Simulation summary

CuAl2O4 (I41/amd) was studied in r2SCAN shifted to the HSE06 gap, where its n<sub>o</sub>(589 nm) equals 1.96 and its refractive index along the c axis at 589 nm equals 1.91. Within r²SCAN, Y<sub>8</sub>NTe<sub>4</sub>S<sub>3</sub> (No. 166) is found to have a mean atomic volume of 24.1 Å^3/atom. ThH2Po (Pmmn) was studied in r²SCAN, where its mean atomic volume equals 17.6 Å^3/atom. Within r²SCAN, Mg<sub>2</sub>Ir<sub>4</sub>In<sub>2</sub>B (No. 139) is found to have a mean atomic volume of 15.2 Å^3/atom.